Simulation summary

RPBE//rev-vdW-DF2 predicts that the reaction Ta((CH3)3CN)* → Ta(CH3C(CH2)(CH3)N)* + H* on Si-terminated TaSi2(10-12) (remark: the barrier may be too low, as DFT didn't follow the whole path) has an intrinsic activation energy of the surface step, from the adsorbed reactant of 1.00 eV.

HSE06 hybrid DFT predicts that the complex formed by the oxygen self-interstitial and the hydrogen interstitial in ferroelectric orthorhombic HfO₂ (most favourable atomic arrangement for each defect charge) (remark: not checked against measurements) has an Ω_rel for q = -3 with E_F at the valence-band maximum of 11.3 Å³, a relaxation volume in charge state -3 with the Fermi level at the conduction band minimum of 7.1 Å³, a change in formation energy per unit tensile biaxial strain in the (001) plane for charge state -3 with the Fermi level at the valence band maximum of -105 meV/% and a dE_f/dε (uniaxial stress ∥ [100], tensile ε > 0, q = -3, E_F = E_VBM) of 48 meV/%.

r2SCAN meta-GGA gives a chromium dopant on an aluminum site in rhombohedral AlF₃ a r_min(Cr–F), charge state q = +2 of 1.76 angstrom, a displacement of Cr from the lattice site in charge state +2 of 0.00 angstrom, a r_min(Cr–F), charge state q = +1 of 1.82 angstrom, a displacement of Cr from the lattice site in charge state +1 of 0.00 angstrom, a r_min(Cr–F), charge state q = 0 of 1.90 angstrom and a displacement of Cr from the lattice site in charge state 0 of 0.00 angstrom.

LAK on r2SCAN geometries gives an O atom (bonded to 4 In; 2.99 Å from the defect) (the higher in coupling of 2 such) at interstitial H (charge -1; as H on metal; nearest metals In at 1.8 Å, In at 2.1 Å, Ga at 2.9 Å, In at 3.6 Å and In at 3.7 Å) in amorphous 10:1:1 indium-gallium-zinc oxide (remark: such values missed their lab check; a learned potential made the glass; usually not the lowest form at this charge) a ¹⁷O QCC (C_Q) of 1.56 MHz.

r2SCAN meta-GGA gives wurtzite GaN with Sc on 58.3% of the cation sites (stress-free, one quasi-random Sc28Ga20N48 cell, single domain) (remark: not checked against measurements) a second-order elastic constant C11 of 259 GPa, a second-order elastic constant C12 of 154 GPa, a second-order elastic constant C13 of 130 GPa, a second-order elastic constant C33 of 112 GPa and a second-order elastic constant C44 of 93 GPa.

r2SCAN with HSE06 band edges predicts that interstitial Pt in α-quartz SiO2 [P3221] (in the growth that favours it most, with chemical potentials relative to the elements of 0 eV for Pt) (remark: a lower state may be missing; an unsure finite-size correction; not checked against measurements) has an E_f(q = +3, E_F = E_VBM) of -0.11 eV, an E_f(q = +2, E_F = E_VBM) of -0.21 eV and an E_f(q = -4, E_F = E_VBM) of 33.59 eV.

r2SCAN+rVV10 predicts that pseudomorphic Pt on bare TiN(111), ending in Ti (2 monolayers) (remark: the slab's magnetism may be an artefact) has a work function (WF) of 5.84 eV, a shortest interfacial bond length to substrate Ti of 2.64 angstrom, a q_Bader per atom (first layer) of -0.61 e, a magnitude of the Hirshfeld spin moment per top-layer atom of 0.00 μ_B and a d-band center of the top layer relative to the Fermi level of -1.76 eV.

ωB97M-V//PBE0-D3(BJ) predicts that the gas-phase reaction SbI3 + H2O → SbI2(OH) + HI (remark: not checked against measurements; the barrier from the reactants' complex may be much higher) has an enthalpy of activation at 298 K (one step, relative to separated reactants) of 63.7 kJ mol⁻¹, a one-step Gibbs activation energy at 298 K and 1 bar with respect to the free reactants of 105 kJ mol⁻¹, a one-step Gibbs activation energy at 500 K and 1 bar with respect to the free reactants of 134 kJ mol⁻¹ and a one-step Gibbs activation energy at 700 K and 1 bar with respect to the free reactants of 162 kJ mol⁻¹.

r2SCAN+rVV10 gives polar orthorhombic (Pca21) Hf0.5Zr0.5O2 with Ba on 6.25% of the cation sites and compensating vacancies on 3.12% of the O sites (stress-free, one quasi-random Hf15Zr15Ba2O62 cell, single domain, axis 1 the long one and 3 along the polarization as counted from fluorite) (remark: not checked against measurements) a piezoelectric modulus d33 of -2.8 pm/V, a piezoelectric modulus d31 of -1.9 pm/V, a piezoelectric modulus d32 of -4.6 pm/V, a piezoelectric modulus d15 of -3.8 pm/V, a piezoelectric modulus d24 of 5.6 pm/V and an effective piezoelectric coefficient d33,f of a clamped film along c of -4.81 pm/V.

r2SCAN on r2SCAN+rVV10 geometries gives a surface Rh atom (bonded to 9 Rh, and to S of the adsorbate; level with the adsorbate-free surface's top heavy atom) beside reacted SF6 (split into F3S (on Rh) and 3 × F (on Rh)) on bare Rh(111) (coverage 1.01 per nm²) (remark: other products may be lower) a Q_Bader of Rh (ground state) of -0.02 e and a net Bader charge of the core-ionized rhodium atom, core-hole charge included of -0.14 e.

PBE0-D3(BJ)//ωB97X-D3(BJ) gives the gas-phase dissociation Sn(NHMe)(NEtMe) → Sn(NEtMe) + NHMe (remark: not checked against measurements) a BDE(0 K) of 2.78 eV.

r2SCAN meta-GGA gives crystalline germanium (Fd-3m) doped to 1.4×10²¹ cm⁻³ with substitutional thallium (3.12 atomic percent) (periodic charge-neutral doping, pristine r2SCAN lattice constants, SOC not included, using the L-valley conduction band edge) (remark: not checked against measurements) a free holes per dopant of 1.

GGA-PBEsol predicts that (Ba, F)-codoped TiO₂ in the α-PbO₂ structure (1 Ba_Ti + 2 F_O in 16 f.u.) (relaxed to zero stress, lowest-energy configuration sampled) (remark: the same calculation in r2SCAN+rVV10 missed its lab check; the rutile cell is partly reconstructed; the rutile cell can't hold a distortion that may lower it; the α-PbO2-type cell is partly reconstructed; these methods wrongly put other TiO2 phases below rutile; the α-PbO2-type cell's phonons weren't tested) has an E − E_rutile of -62.8 meV per formula unit.

optB88-vdW//rev-vdW-DF2 gives the reaction NH₃* + O* → NH₂* + OH* on Al-terminated γ-TiAl(110) (remark: the same calculation in rev-vdW-DF2 missed its lab check; the surface itself rearranges; a lower minimum lies just before the saddle) a barrier height from the separately adsorbed reactants of 1.19 eV.

RPBE on r2SCAN geometries gives substitutional ruthenium on an zirconium site in a-ZrB₂ (sample mean, one value per site) (remark: not checked against measurements; a learned potential made the glass) an E_f of the substitutional defect relative to bulk Ru and bulk Zr of 1.38 eV.

r2SCAN meta-GGA predicts that antipolar Pbca-Hf₀.₅Zr₀.₅O₂ with 18.8% of the host cations replaced by titanium (relaxed lattice parameters and positions (zero stress), one Hf₁₃Zr₁₃Ti₆O₆₄ SQS, no configurational averaging) (remark: not checked against measurements) has a computed band-gap energy (counting any defect levels) of 3.0 eV.

transition-state theory on rev-vdW-DF2//r2SCAN+rVV10 predicts that SiH4 adsorbed on bare (100)-oriented Si surface reconstructed into a p(2×2) pattern of tilted dimers (in-plane cell area 1.18 nm²) (remark: this method missed its lab check on desorption) has a k_B T² d ln k_des/dT for molecular desorption at 250 °C of 0.29 eV, a base-10 logarithm of the rate constant for desorption of the intact molecule in s⁻¹ at 150 °C of 11.3, a base-10 logarithm of the rate constant for desorption of the intact molecule in s⁻¹ at 250 °C of 12.0, a base-10 logarithm of the rate constant for desorption of the intact molecule in s⁻¹ at 350 °C of 12.4 and a base-10 logarithm of the rate constant for desorption of the intact molecule in s⁻¹ at 450 °C of 12.7.

r2SCAN with a full core hole gives an O atom (neighbours Zn at 1.94 Å (which has 3 O), Zn at 1.97 Å (4 O), Zn at 1.99 Å (4 O), Zn at 2.00 Å (4 O); 3.18 Å from the defect) at an O vacancy (charge 0; the missing O was bonded to 1 In, 1 Ga and 2 Zn; nearest metals Ga at 1.8 Å, Zn at 1.9 Å, Zn at 2.4 Å, In at 2.5 Å and In at 3.4 Å) in amorphous In-Ga-Zn oxide (In:Ga:Zn = 3:1:2) (remark: such values missed their lab check; a learned potential made the glass) an O K-edge NEXAFS onset shift referenced to the same atom without the defect of -0.50 eV and a centre-of-gravity shift of the O K-edge absorption spectrum with respect to the same atom in the defect-free cell of 0.05 eV.

ωB97M-V//ωB97X-D3(BJ) predicts that the gas-phase dissociation MeNHNH2 → NH2NHCH2 + H (parent molecule: methylhydrazine) (remark: not checked against measurements) has a BDE(0 K) of 3.89 eV.

r2SCAN-D4/SMD//B3LYP-D4 gives H₃O⁺-mediated hydrolysis of the Si–C bond of the SiC or SiCO model cluster Si(CH₂SiH₃)(OH)₂-CH₂SiH₃ in water (direct reaction in 1 M etchant without forming an adduct, 3 extra explicit solvent waters) (remark: this method missed its lab check; no saddle was found, so a constrained structure stands in for it; probably too high, as the hydronium must stay beside the bond) a Gibbs energy of the second transition state relative to the separated reactants (Si-O forms and Si-C breaks, 25 °C) of 148.1 kJ/mol.

r2SCAN+rVV10 predicts that MeSO3H adsorbed on hydroxylated anatase TiO2(001), with 4.7 terminal OH per nm² (coverage 0.78 per nm², reacted: split into CH3SO3 (on Ti) and H (on O), 1 O-H bond opened) (remark: not checked against measurements; the real surface's reconstruction is left out; other products may be lower) has an energy of reactive adsorption from the gas phase, negative for exothermic adsorption of -1.62 eV.

optB88-vdW//rev-vdW-DF2 gives CCCC(ads) → 2 C2(ads) on Al₃Ta(110) with Al termination (remark: the same calculation in rev-vdW-DF2 missed its lab check) an intrinsic activation energy of the surface step, from the adsorbed reactant of 0.69 eV.

r2SCAN + Landauer transport predicts that Sn substituting for Ni at the Σ5 (310)[001] symmetric tilt grain boundary in CsCl-type NiAl (1.29 solute atoms per nm²) (remark: this method missed its lab check on pure metals' clean boundaries; may not be converged) has an excess specific resistance relative to the clean boundary of 0.093 fΩ m², a Sharvin-corrected specific resistance of 0.668 fΩ m², a 1 − T̄ (T̄ = mean electron transmission probability) of 40.1 % and a Landauer–Büttiker conductance per unit area of 0.5997 ×10¹⁵ S/m².

r2SCAN meta-GGA predicts that oxygen vacancy in 5:1:6 amorphous In-Ga-Zn oxide (In:Ga:Zn cation ratio) (E_F = E_CBM, μ = ½E(O₂)) (remark: a learned potential made the glass; not checked against measurements) has a standard deviation of the formation energy over sites, charge state +2 of 0.55 eV.

r2SCAN meta-GGA predicts that Si at the Σ3 (112)[1-10] symmetric tilt grain boundary in bcc Mo (one solute atom per 0.73 nm²) (remark: only its sign was checked against measurements) has a Rice-Wang ΔW_sep per solute, no solute migration to a better surface site after cleavage (< 0 embrittling) of -1.22 eV and a segregation-induced change in ideal work of fracture per unit area, solute staying at its as-cleaved site of -0.27 J/m^2.

r2SCAN meta-GGA gives an O atom (bonded to 3 In and 1 Ga at 1.97 to 2.34 Å) in amorphous 2:1:1 indium-gallium-zinc oxide (quenched structure 2, no defects) (remark: such values missed their lab check; a learned potential made the glass) a ¹⁷O QCC (C_Q) of -3.71 MHz and an electric field gradient asymmetry parameter of 0.51.

HSE06 on r2SCAN geometries gives an O atom (bonded to 2 In and 2 Zn; 2.41 Å from the defect) at interstitial H (charge -1; as H on metal; nearest metals Zn at 1.6 Å, Zn at 1.9 Å, Zn at 2.1 Å, Zn at 2.3 Å and Zn at 3.0 Å) in amorphous 2:1:3 indium-gallium-zinc oxide (remark: such values missed their lab check; a learned potential made the glass; usually not the lowest form at this charge; the sign means little, as η is near 1) a ¹⁷O QCC (C_Q) of -3.28 MHz.

r2SCAN+rVV10 predicts that the TiN(100) surface carrying 11.2 adsorbed chlorine atoms per nm², with no adsorbates beforehand (0.71 nm² slab cell) (remark: a rebuilt layer, which a real surface needn't reach) has a mean q_Bader(Ti) before modification, lifted surface Ti bonded to 5 added Cl atoms of 1.84 e and a mean Bader charge of lifted surface Ti bonded to 5 Cl from the added atoms, after modification of 2.00 e.

GGA-PBEsol predicts that V:ZrO₂, tetragonal P42/nmc, 12.5% cation-site substitution with 3.12% cation-site vacancies as charge compensation (relaxed lattice parameters and positions (zero stress), one Zr₂₇V₄O₆₄ SQS, no configurational averaging) (remark: not checked against measurements; the tetragonal cell is distorted, and is tetragonal only on average) has a pseudocubic lattice parameter, shortest axis of 5.057 angstrom, a length of the middle pseudocubic axis of 5.059 angstrom and a longest pseudocubic lattice constant of 5.242 angstrom.

dielectric-dependent range-separated hybrid r2SCAN gives Br on Se's site in free-standing monolayer GaSe a stable defect charge q (E_F = midgap) of 1 e, a q_max (stable charge states) of 1 e and a lowest accessible stable charge state q of -1 e.

CCSD(T)//ωB97X-D3(BJ) (ωB97X-V for some structures) predicts that the gas-phase addition pathway from WOF₄ + H₂O to W(OH)₂F₄ (remark: not checked against measurements; its basis overbinds saddles with such heavy atoms, so the barrier is probably too low) has an activation enthalpy ΔH‡ at 298 K for the singlet pathway from isolated reactants of 79.0 kJ mol⁻¹.

PBEsol + Boltzmann transport with a constant mean free path gives filled skutterudite LaOs₄P₁₂ [Im3̄] (r2SCAN-relaxed structure) (remark: not checked against measurements) a transverse orbital magnetoresistance ratio averaged over three axes for field times mean free path of 100 T nm of 0.90 %, a transverse orbital magnetoresistance ratio averaged over three axes for field times mean free path of 1000 T nm of 33 %, a longitudinal orbital MR (three-axis average, field × mean free path = 100 T nm) of 0.50 % and a longitudinal orbital MR (three-axis average, field × mean free path = 1000 T nm) of 21 %.